1. a-SiO2 (4.1 OH/nm²), reaction hexyne → C6H10(HO)* (in which the surface's Si-O bond parts, with what it took from the surface in brackets; hexyne = 3-hexyne), A = 1.45 nm², P = 10 Pa: transition-state theory on optB88-vdW//r2SCAN+rVV10 (remark: r2SCAN+rVV10 missed its lab check on sticking probabilities; one patch of a glass that a learned potential made; the slab has a lower form; with estimated vibrations) log10 of the net rate per site in s⁻¹, ignoring competing reactions (150 °C) -12.6, log10 of the net rate per site in s⁻¹, ignoring competing reactions (250 °C) -10.4, log10 of the net rate per site in s⁻¹, ignoring competing reactions (350 °C) -8.9, log10 of the net rate per site in s⁻¹, ignoring competing reactions (450 °C) -8.0